Within r2SCAN+D4, MoSeI (F-43m) is found to have a calculated energy gap of 1.15 eV.
La2Ni15Rh2 (R-3m) was studied in DFT-r2SCAN, where its net spin moment equals 0.50 μB/atom.
Within DFT-r2SCAN, BaCaFe2O5 (P4/m) is found to have a net spin moment of 0.00 μB/atom.
NaUN2 (I41/amd) was studied in DFT-PBE, where its maximum local magnetic moment equals 0.75 μB, its saturation magnetic polarisation J_s equals 0.00 T and its ferromagnetic stabilization energy relative to the lowest competing magnetic order equals -23 meV per magnetic atom.